| crystal | symmetry | system | theory | remark | result |
|---|---|---|---|---|---|
| zinc silicon diphosphide (ZnSiP$_2$) | P3m1 | (11-20)-oriented surface, 5.6 Å film | DFT-PBE | doubtful | electronic DOS in a window of about ±0.2 eV centered on the Fermi energy 0.297 states/eV per atom |
| RuPt | P-6m2 | (11-20) surface, 8.2 Å film | DFT-r2SCAN | - | electronic DOS in a window of about ±0.2 eV centered on the Fermi energy 1.354 states/eV per atom |
| Al1 Co2 Nb1 | P4/mmm | - | PW91 | - | electronic DOS in a window of about ±0.2 eV centered on the Fermi energy 0.744 states/eV per atom; average band velocity magnitude at E$_F$ 3.798 10⁵ m/s |
| GaSe | P63/mmc | - | PW91 | - | electronic DOS in a window of about ±0.2 eV centered on the Fermi energy 0.300 states/eV per atom; average band velocity magnitude at E$_F$ 7.964 10⁵ m/s |
| C1 S1 Ta2(11-20) | R-3m | 4.9 Å film | DFT-PBEsol | - | electronic DOS in a window of about ±0.2 eV centered on the Fermi energy 0.528 states/eV per atom |
| hcp lanthanum metal(0001) | P6$_3$/mmc | 9.1 Å film | r²SCAN+D3(BJ) | doubtful: the average over energy may be far from the value at the Fermi level itself, and can even change the other way | electronic DOS in a window of about ±0.2 eV centered on the Fermi energy 2.124 states/eV per atom |
| antimony arsenide (SbAs) | - | (11-20)-oriented slab, about 10 Å thick, with Sn for the outermost Sb | DFT-PBE | doubtful | electronic DOS in a window of about ±0.2 eV centered on the Fermi energy 0.470 states/eV per atom |
| PtNiGeSi | Pmn21 | (100) surface, 8.7 Å film | DFT-PBEsol | - | electronic DOS in a window of about ±0.2 eV centered on the Fermi energy 0.459 states/eV per atom |
| La1 Rh1 Si3(100) | I4mm | 12.7 Å film | DFT-PBEsol | - | electronic DOS in a window of about ±0.2 eV centered on the Fermi energy 0.372 states/eV per atom |
| Pt1 S1 Te1 | P3m1 | freestanding sheet, 2 layers | PBE+D3(BJ) | doubtful | electronic DOS in a window of about ±0.2 eV centered on the Fermi energy 0.189 states/eV per atom |
| Cu2 Ni1 Pt1(010) | Cm | 6.6 Å film | DFT-PBEsol | - | electronic DOS in a window of about ±0.2 eV centered on the Fermi energy 0.975 states/eV per atom; spin polarization near E$_F$ -42.30 %; largest local spin magnetic moment μ$_{spin}$ 0.581 μB |
| MnP-type nickel monosilicide(001) | Pnma | 8.3 Å film | DFT-r2SCAN | - | electronic DOS in a window of about ±0.2 eV centered on the Fermi energy 0.443 states/eV per atom |
| rhombohedral Bi | R-3m | (11-20) surface, 4.6 Å film | DFT (LDA) | - | electronic DOS in a window of about ±0.2 eV centered on the Fermi energy 0.304 states/eV per atom |
| PdNi5 | - | (100) film, about 8 Å thick ({110} on the underlying cubic axes) | DFT-PBE | - | electronic DOS in a window of about ±0.2 eV centered on the Fermi energy 1.670 states/eV per atom; spin polarization near E$_F$ -83.02 %; largest local spin magnetic moment μ$_{spin}$ 0.807 μB |
| Co | - | (001) film, about 12 Å thick, with Ni for the outermost Co | WC | - | electronic DOS in a window of about ±0.2 eV centered on the Fermi energy 1.279 states/eV per atom; spin polarization near E$_F$ -74.85 %; largest local spin magnetic moment μ$_{spin}$ 1.748 μB |
| Cu1 Pt1 | R-3m | - | DFT-PBE | - | electronic DOS in a window of about ±0.2 eV centered on the Fermi energy 0.506 states/eV per atom; average band velocity magnitude at E$_F$ 6.554 10⁵ m/s |
| NaCl-type scandium monocarbide(001) | - | 9.3 Å film | BLYP | - | electronic DOS in a window of about ±0.2 eV centered on the Fermi energy 0.816 states/eV per atom |
| Al1 Co1 Cu1 Ti1(110) | P4mm | 5.9 Å film | DFT-PBEsol | - | electronic DOS in a window of about ±0.2 eV centered on the Fermi energy 0.635 states/eV per atom |
| Co1 Cu2 Ti1(110) | P4mm | 4.3 Å film | DFT-r2SCAN | - | electronic DOS in a window of about ±0.2 eV centered on the Fermi energy 0.600 states/eV per atom |
| Pt1 Ti1 | - | (100)-oriented slab, about 9 Å thick, with Ni for the outermost Pt | DFT-PBEsol | - | electronic DOS in a window of about ±0.2 eV centered on the Fermi energy 1.267 states/eV per atom |
| YNi2B2C | I4/mmm | (100) surface, 7.1 Å film | RPBE | - | electronic DOS in a window of about ±0.2 eV centered on the Fermi energy 0.502 states/eV per atom |
| Ge1 Ni2 Si1(010) | Pmc2$_1$ | 5.6 Å film | DFT (LDA) | - | electronic DOS in a window of about ±0.2 eV centered on the Fermi energy 0.625 states/eV per atom |
| theta-Al2Cu | I4/mcm | (101) surface, 9.4 Å film | DFT-PBE | - | electronic DOS in a window of about ±0.2 eV centered on the Fermi energy 0.392 states/eV per atom |
| Al1 Si2 Sn1 Y2(010) | C2/m | 4.2 Å film | DFT-PBEsol | - | electronic DOS in a window of about ±0.2 eV centered on the Fermi energy 0.533 states/eV per atom |
| orthorhombic palladium monosilicide(100) | - | 8.3 Å film | DFT-PBEsol | - | electronic DOS in a window of about ±0.2 eV centered on the Fermi energy 0.386 states/eV per atom |
| Al2 Li1 Ni1(110) | Fm-3m | 6.2 Å film | DFT-PBE | - | electronic DOS in a window of about ±0.2 eV centered on the Fermi energy 0.422 states/eV per atom |
| Hf2 N6 Ta3 Zr1(10-10) | P-62m | 13.7 Å film | DFT-PBE | - | electronic DOS in a window of about ±0.2 eV centered on the Fermi energy 0.420 states/eV per atom |
| Li2 Ru1 Sb2 | Cmcm | - | DFT-PBEsol | - | electronic DOS in a window of about ±0.2 eV centered on the Fermi energy 0.460 states/eV per atom |
| C1 N2 Nb1 Ta2(010) | Amm2 | 18.3 Å film | DFT-PBEsol | - | electronic DOS in a window of about ±0.2 eV centered on the Fermi energy 0.381 states/eV per atom |
| metallic lithium (Li) | - | (110)-oriented slab, about 10 Å thick, with Ag for the outermost Li | DFT-PBEsol | - | electronic DOS in a window of about ±0.2 eV centered on the Fermi energy 0.323 states/eV per atom |
| Hf1 Ni1 Si1 | - | (110)-oriented slab, about 10 Å thick (on the ordered crystal's own axes), with Pd for the outermost Hf | RPBE | - | electronic DOS in a window of about ±0.2 eV centered on the Fermi energy 0.718 states/eV per atom |
| Br1 C1 Y1 | C2/m | - | DFT (LDA) | - | electronic DOS in a window of about ±0.2 eV centered on the Fermi energy 0.273 states/eV per atom |